DFT results

r2SCAN gives tetragonal Co3ScTi2 in P4/mmm, #123 a critical strain at the ideal tensile strength of 28 % and an ideal tensile strength along the c axis of 27.1 GPa.
r2SCAN predicts that rhombohedral Mg3O6Te in R-3, #148 has a critical strain at the ideal tensile strength of 14 % and an ideal tensile strength along the c axis of 21.1 GPa.
r2SCAN gives C15 Fe2Gd a critical strain at the ideal tensile strength of 32 % and an ideal strength in ⟨100⟩ tension of 15.6 GPa.
r2SCAN gives rhombohedral Al9Sr5 in R-3m, #166 a critical strain at the ideal tensile strength of 12 % and an ideal tensile strength along the c axis of 5.25 GPa.
r2SCAN predicts that rhombohedral O6RhSc3 in R-3, #148 has a critical strain at the ideal tensile strength of 16 % and an ideal tensile strength along the c axis of 24.2 GPa.